Computed values

Q: What does LAK with a full core hole on r2SCAN geometries give for an O atom (neighbours In at 1.99 Å (which has 4 O), In at 2.15 Å (5 O), In at 2.21 Å (5 O); 1.94 Å from the defect) at an O vacancy (charge +2; the missing O was bonded to 3 In; nearest metals In at 1.9 Å, In at 2.0 Å, In at 2.2 Å, In at 3.7 Å and In at 3.9 Å) in amorphous In-Zn oxide (In:Zn = 5:1) (1 eV broadening, energy scale calibrated to ZnO's measured peak) (remark: not checked against measurements; a learned potential made the glass)?
A: The X-ray absorption cross-section σ at O K-edge peak 1 of 3 is 0.88 Mb, the σ_abs at O K-edge peak 2 of 3 is 0.66 Mb and the peak absorption cross section σ_peak at the oxygen K edge (3rd peak out of 3) is 0.54 Mb.

Q: What does LAK with a full core hole on r2SCAN geometries give for an O atom (neighbours Ga at 1.95 Å (which has 5 O), In at 2.08 Å (5 O), In at 2.09 Å (6 O), Ga at 2.27 Å (5 O)) in indium gallium oxide (amorphous, 1 In per 5 Ga) (quenched structure 1, no defects, broadening of 1 eV, energy axis shifted so the ZnO peak matches experiment) (remark: not checked against measurements; a learned potential made the glass)?
A: The X-ray absorption cross-section σ at O K-edge peak 1 of 3 is 1.02 Mb, the σ_abs at O K-edge peak 2 of 3 is 0.82 Mb and the peak absorption cross section σ_peak at the oxygen K edge (3rd peak out of 3) is 0.62 Mb.

Q: What does LAK with a full core hole on r2SCAN geometries give for an O atom (neighbours Ga at 1.89 Å (which has 4 O), Ga at 1.89 Å (4 O), In at 2.27 Å (5 O), In at 2.28 Å (6 O); 2.49 Å from the defect) at an O vacancy (charge +2; the missing O was bonded to 3 In and 1 Ga; nearest metals Ga at 2.3 Å, In at 2.6 Å, In at 2.6 Å, In at 2.6 Å and Zn at 2.7 Å) in a-InGaZnO (In:Ga:Zn = 4:1:1) (broadening of 1 eV, energy axis shifted so the ZnO peak matches experiment) (remark: not checked against measurements; a learned potential made the glass)?
A: The X-ray absorption cross-section σ at O K-edge peak 1 of 2 is 1.08 Mb and the σ_abs at O K-edge peak 2 of 2 is 0.99 Mb.

Task: estimate the r2SCAN with a full core hole result for an O atom (neighbours Ga at 1.90 Å (which has 4 O), In at 2.02 Å (4 O), In at 2.07 Å (5 O)) in amorphous InGaZnO4 with a low mass density of 4.75 g cm⁻³ (quenched structure 8, no defects, broadening of 1 eV, energy axis shifted so the ZnO peak matches experiment) (remark: not checked against measurements; a learned potential made the glass).
Answer: X-ray absorption cross-section σ at O K-edge peak 1 of 4 0.88 Mb, σ_abs at O K-edge peak 2 of 4 0.95 Mb, peak absorption cross section σ_peak at the oxygen K edge (3rd peak out of 4) 0.49 Mb and photoabsorption cross-section σ at O K-edge peak 4 of 4 0.48 Mb

Q: What does LAK with a full core hole on r2SCAN geometries give for an O atom (of a hydroxyl; neighbours Zn at 2.09 Å (which has 4 O), In at 2.16 Å (6 O), Zn at 2.18 Å (6 O); H at 0.977 Å; 0.98 Å from the defect) at interstitial H (charge +1; as a hydroxyl; nearest metals Zn at 2.4 Å, Zn at 2.6 Å, In at 2.7 Å, In at 2.7 Å and In at 2.8 Å) in amorphous In-Ga-Zn oxide (In:Ga:Zn = 2:2:1) (1 eV broadening, energy scale calibrated to ZnO's measured peak) (remark: not checked against measurements; a learned potential made the glass)?
A: The X-ray absorption cross-section σ at O K-edge peak 1 of 3 is 1.17 Mb, the σ_abs at O K-edge peak 2 of 3 is 0.92 Mb and the peak absorption cross section σ_peak at the oxygen K edge (3rd peak out of 3) is 0.38 Mb.

Task: estimate the r2SCAN with half a core hole result for an O atom (neighbours Ga at 1.88 Å (which has 4 O), Ga at 2.00 Å (4 O), Zn at 2.12 Å (5 O), In at 2.29 Å (5 O)) in amorphous In-Ga-Zn oxide (In:Ga:Zn = 1:3:2) (defect-free, quenched sample 6, 1 eV broadening, energy scale calibrated to ZnO's measured peak) (remark: not checked against measurements; a learned potential made the glass).
Answer: X-ray absorption cross-section σ at O K-edge peak 1 of 2 1.34 Mb and σ_abs at O K-edge peak 2 of 2 1.13 Mb

Task: estimate the LAK with a full core hole on r2SCAN geometries result for an O atom (neighbours In at 2.08 Å (which has 6 O), In at 2.10 Å (5 O), In at 2.14 Å (5 O); 2.88 Å from the defect) at an O vacancy (charge 0; the missing O was bonded to 3 In; nearest metals In at 1.6 Å, In at 2.0 Å, In at 2.3 Å, In at 3.6 Å and In at 3.6 Å) in indium zinc oxide (amorphous, 2 In per 1 Zn) (broadening of 1 eV, energy axis shifted so the ZnO peak matches experiment) (remark: not checked against measurements; a learned potential made the glass; it may ionize in a larger cell).
Answer: X-ray absorption cross-section σ at O K-edge peak 1 of 3 0.92 Mb, σ_abs at O K-edge peak 2 of 3 0.64 Mb and peak absorption cross section σ_peak at the oxygen K edge (3rd peak out of 3) 0.58 Mb

Task: estimate the r2SCAN with a full core hole result for an O atom (neighbours Ga at 1.84 Å (which has 4 O), In at 2.04 Å (6 O), In at 2.28 Å (6 O)) in amorphous In-Ga-Zn oxide (In:Ga:Zn = 3:2:1) (defect-free, quenched sample 1, 1 eV broadening, energy scale calibrated to ZnO's measured peak) (remark: not checked against measurements; a learned potential made the glass).
Answer: X-ray absorption cross-section σ at O K-edge peak 1 of 2 0.96 Mb and σ_abs at O K-edge peak 2 of 2 0.87 Mb

Q: What does r2SCAN with a full core hole give for an O atom (neighbours Zn at 1.82 Å (which has 3 O), Zn at 1.86 Å (4 O), Zn at 1.97 Å (4 O); 3.28 Å from the defect) at an O vacancy (charge 0; the missing O was bonded to 2 Ga and 2 Zn; nearest metals Ga at 1.4 Å, Ga at 1.6 Å, Zn at 2.3 Å, Zn at 2.8 Å and Zn at 2.9 Å) in amorphous Ga-Zn oxide (Ga:Zn = 1:1) (1 eV broadening, energy scale calibrated to ZnO's measured peak) (remark: not checked against measurements; a learned potential made the glass)?
A: The X-ray absorption cross-section σ at O K-edge peak 1 of 3 is 0.81 Mb, the σ_abs at O K-edge peak 2 of 3 is 0.85 Mb and the peak absorption cross section σ_peak at the oxygen K edge (3rd peak out of 3) is 0.48 Mb.

Q: What does r2SCAN with a full core hole give for an O atom (neighbours Ga at 1.91 Å (which has 5 O), In at 2.08 Å (5 O), In at 2.13 Å (5 O)) in indium gallium oxide (amorphous, 1 In per 1 Ga) (quenched structure 5, no defects, broadening of 1 eV, energy axis shifted so the ZnO peak matches experiment) (remark: not checked against measurements; a learned potential made the glass)?
A: The X-ray absorption cross-section σ at O K-edge peak 1 of 3 is 0.78 Mb, the σ_abs at O K-edge peak 2 of 3 is 0.88 Mb and the peak absorption cross section σ_peak at the oxygen K edge (3rd peak out of 3) is 0.70 Mb.

Task: estimate the r2SCAN with half a core hole result for an O atom (neighbours Zn at 1.89 Å (which has 4 O), Zn at 1.96 Å (4 O), In at 2.14 Å (5 O); 2.31 Å from the defect) at an O vacancy (charge +2; the missing O was bonded to 2 In and 2 Zn; nearest metals Zn at 2.3 Å, In at 2.3 Å, In at 2.3 Å, Zn at 2.8 Å and Zn at 3.2 Å) in a-InGaZnO (In:Ga:Zn = 1:1:2) (broadening of 1 eV, energy axis shifted so the ZnO peak matches experiment) (remark: not checked against measurements; a learned potential made the glass).
Answer: X-ray absorption cross-section σ at O K-edge peak 1 of 6 1.03 Mb, σ_abs at O K-edge peak 2 of 6 0.95 Mb, peak absorption cross section σ_peak at the oxygen K edge (3rd peak out of 6) 0.84 Mb, photoabsorption cross-section σ at O K-edge peak 4 of 6 0.59 Mb, photoabsorption cross-section σ at O K-edge peak 5 of 6 0.62 Mb and photoabsorption cross-section σ at O K-edge peak 6 of 6 0.55 Mb

Task: estimate the r2SCAN with half a core hole result for an O atom (neighbours In at 2.07 Å (which has 4 O), In at 2.11 Å (5 O), In at 2.14 Å (5 O); 2.1 Å from the defect) at an O vacancy (charge +2; the missing O was bonded to 4 In; nearest metals In at 2.2 Å, In at 2.6 Å, In at 2.7 Å, In at 2.8 Å and In at 3.6 Å) in amorphous In2O3 (1 eV broadening, energy scale calibrated to ZnO's measured peak) (remark: not checked against measurements; a learned potential made the glass; includes a lasting rearrangement of the glass).
Answer: X-ray absorption cross-section σ at O K-edge peak 1 of 3 1.39 Mb, σ_abs at O K-edge peak 2 of 3 0.75 Mb and peak absorption cross section σ_peak at the oxygen K edge (3rd peak out of 3) 0.73 Mb

Task: estimate the LAK with a full core hole on r2SCAN geometries result for an O atom (neighbours Ga at 1.90 Å (which has 4 O), Zn at 1.97 Å (4 O), Zn at 2.02 Å (4 O), Zn at 2.09 Å (4 O); 1.88 Å from the defect) at an O vacancy (charge +2; the missing O was bonded to 1 Ga and 2 Zn; nearest metals Zn at 1.8 Å, Ga at 2.4 Å, Zn at 2.5 Å, Zn at 2.7 Å and Ga at 2.8 Å) in a-InGaZnO (In:Ga:Zn = 1:3:6) (broadening of 1 eV, energy axis shifted so the ZnO peak matches experiment) (remark: not checked against measurements; a learned potential made the glass; includes a lasting rearrangement of the glass).
Answer: X-ray absorption cross-section σ at O K-edge peak 1 of 3 1.26 Mb, σ_abs at O K-edge peak 2 of 3 0.65 Mb and peak absorption cross section σ_peak at the oxygen K edge (3rd peak out of 3) 0.34 Mb

Task: estimate the r2SCAN with a full core hole result for an O atom (neighbours Ga at 1.88 Å (which has 3 O), Zn at 1.92 Å (4 O), In at 2.09 Å (5 O); 2.92 Å from the defect) at an O vacancy (charge 0; the missing O was bonded to 3 Ga and 1 Zn; nearest metals Ga at 1.4 Å, Ga at 1.8 Å, Ga at 2.4 Å, Zn at 2.5 Å and Ga at 3.7 Å) in a-InGaZnO (In:Ga:Zn = 1:4:1) (broadening of 1 eV, energy axis shifted so the ZnO peak matches experiment) (remark: not checked against measurements; a learned potential made the glass).
Answer: X-ray absorption cross-section σ at O K-edge peak 1 of 4 0.95 Mb, σ_abs at O K-edge peak 2 of 4 0.74 Mb, peak absorption cross section σ_peak at the oxygen K edge (3rd peak out of 4) 0.54 Mb and photoabsorption cross-section σ at O K-edge peak 4 of 4 0.45 Mb

Q: What does r2SCAN with a full core hole give for an O atom (neighbours Ga at 1.85 Å (which has 4 O), In at 2.22 Å (5 O), In at 2.34 Å (6 O)) in a-InGaZnO (In:Ga:Zn = 2:1:3) (quenched structure 1, no defects, broadening of 1 eV, energy axis shifted so the ZnO peak matches experiment) (remark: not checked against measurements; a learned potential made the glass)?
A: The X-ray absorption cross-section σ at O K-edge peak 1 of 4 is 0.86 Mb, the σ_abs at O K-edge peak 2 of 4 is 0.86 Mb, the peak absorption cross section σ_peak at the oxygen K edge (3rd peak out of 4) is 0.94 Mb and the photoabsorption cross-section σ at O K-edge peak 4 of 4 is 0.33 Mb.

Task: estimate the r2SCAN with a full core hole result for an O atom (neighbours Ga at 1.82 Å (which has 4 O), Ga at 1.95 Å (4 O), Zn at 1.99 Å (4 O)) in gallium zinc oxide (amorphous, 5 Ga per 1 Zn) (quenched structure 6, no defects, broadening of 1 eV, energy axis shifted so the ZnO peak matches experiment) (remark: not checked against measurements; a learned potential made the glass).
Answer: X-ray absorption cross-section σ at O K-edge peak 1 of 5 1.02 Mb, σ_abs at O K-edge peak 2 of 5 0.81 Mb, peak absorption cross section σ_peak at the oxygen K edge (3rd peak out of 5) 0.68 Mb, photoabsorption cross-section σ at O K-edge peak 4 of 5 0.60 Mb and photoabsorption cross-section σ at O K-edge peak 5 of 5 0.48 Mb

Task: estimate the r2SCAN with a full core hole result for an O atom (neighbours In at 2.03 Å (which has 6 O), In at 2.05 Å (6 O), In at 2.10 Å (6 O)) in a-InGaZnO (In:Ga:Zn = 3:1:1) (quenched structure 8, no defects, broadening of 1 eV, energy axis shifted so the ZnO peak matches experiment) (remark: not checked against measurements; a learned potential made the glass).
Answer: X-ray absorption cross-section σ at O K-edge peak 1 of 4 0.94 Mb, σ_abs at O K-edge peak 2 of 4 0.75 Mb, peak absorption cross section σ_peak at the oxygen K edge (3rd peak out of 4) 0.70 Mb and photoabsorption cross-section σ at O K-edge peak 4 of 4 0.64 Mb

Task: estimate the r2SCAN with a full core hole result for an O atom (neighbours Ga at 1.89 Å (which has 5 O), In at 2.11 Å (5 O), In at 2.27 Å (6 O), In at 2.40 Å (6 O)) in amorphous In-Ga oxide (In:Ga = 2:1) (defect-free, quenched sample 8, 1 eV broadening, energy scale calibrated to ZnO's measured peak) (remark: not checked against measurements; a learned potential made the glass).
Answer: X-ray absorption cross-section σ at O K-edge peak 1 of 3 1.03 Mb, σ_abs at O K-edge peak 2 of 3 0.77 Mb and peak absorption cross section σ_peak at the oxygen K edge (3rd peak out of 3) 0.64 Mb

Q: What does LAK with a full core hole on r2SCAN geometries give for the mean spectrum of 56 random O atoms in amorphous In-Ga-Zn oxide (In:Ga:Zn = 3:1:2) (defect-free, 1 eV broadening, energy scale calibrated to ZnO's measured peak) (remark: not checked against measurements; a learned potential made the glass)?
A: The O K-edge XAS cross section at the maximum of the sole peak is 0.89 Mb.

Task: estimate the r2SCAN with half a core hole result for an O atom (neighbours Ga at 1.83 Å (which has 4 O), Ga at 1.85 Å (4 O), Ga at 1.86 Å (5 O); 2.79 Å from the defect) at an O vacancy (charge +2; the missing O was bonded to 2 Ga; nearest metals Ga at 2.5 Å, Ga at 2.9 Å, Ga at 3.2 Å, Ga at 3.4 Å and Ga at 3.6 Å) in a-Ga2O3 (broadening of 1 eV, energy axis shifted so the ZnO peak matches experiment) (remark: not checked against measurements; a learned potential made the glass; includes a lasting rearrangement of the glass).
Answer: X-ray absorption cross-section σ at O K-edge peak 1 of 3 1.40 Mb, σ_abs at O K-edge peak 2 of 3 1.23 Mb and peak absorption cross section σ_peak at the oxygen K edge (3rd peak out of 3) 0.86 Mb

Task: estimate the LAK with a full core hole on r2SCAN geometries result for an O atom (of a hydroxyl; neighbours In at 2.18 Å (which has 6 O), In at 2.20 Å (6 O), In at 2.24 Å (6 O); H at 1.022 Å; 1.02 Å from the defect) at interstitial H (charge +1; as a hydroxyl; nearest metals In at 2.4 Å, In at 2.4 Å, In at 2.8 Å, In at 2.9 Å and In at 2.9 Å) in amorphous In-Ga oxide (In:Ga = 3:1) (1 eV broadening, energy scale calibrated to ZnO's measured peak) (remark: not checked against measurements; a learned potential made the glass).
Answer: X-ray absorption cross-section σ at O K-edge peak 1 of 2 0.78 Mb and σ_abs at O K-edge peak 2 of 2 1.43 Mb

Task: estimate the r2SCAN with half a core hole result for the mean spectrum of 64 random O atoms in gallium zinc oxide (amorphous, 2 Ga per 1 Zn) (non-defective, convolved with a 1 eV broadening function, energies calibrated using the peak observed for ZnO) (remark: not checked against measurements; a learned potential made the glass).
Answer: O K-edge XAS cross section at the maximum of the sole peak 1.07 Mb

Task: estimate the LAK with a full core hole on r2SCAN geometries result for an O atom (neighbours Zn at 1.92 Å (which has 4 O), Zn at 1.93 Å (4 O), In at 2.08 Å (6 O)) in amorphous In-Zn oxide (In:Zn = 1:2) (defect-free, quenched sample 4, 1 eV broadening, energy scale calibrated to ZnO's measured peak) (remark: not checked against measurements; a learned potential made the glass).
Answer: X-ray absorption cross-section σ at O K-edge peak 1 of 3 0.92 Mb, σ_abs at O K-edge peak 2 of 3 0.74 Mb and peak absorption cross section σ_peak at the oxygen K edge (3rd peak out of 3) 0.53 Mb

Q: What does LAK with a full core hole on r2SCAN geometries give for an O atom (neighbours Zn at 1.89 Å (which has 4 O), Zn at 2.01 Å (4 O), Zn at 2.02 Å (4 O), In at 2.31 Å (5 O); 3.3 Å from the defect) at an O vacancy (charge +2; the missing O was bonded to 2 In and 2 Zn; nearest metals In at 2.1 Å, Zn at 2.4 Å, In at 2.5 Å, Zn at 2.7 Å and Zn at 2.9 Å) in a-InGaZnO (In:Ga:Zn = 5:1:3) (broadening of 1 eV, energy axis shifted so the ZnO peak matches experiment) (remark: not checked against measurements; a learned potential made the glass; includes a lasting rearrangement of the glass)?
A: The X-ray absorption cross-section σ at O K-edge peak 1 of 3 is 1.13 Mb, the σ_abs at O K-edge peak 2 of 3 is 0.84 Mb and the peak absorption cross section σ_peak at the oxygen K edge (3rd peak out of 3) is 0.54 Mb.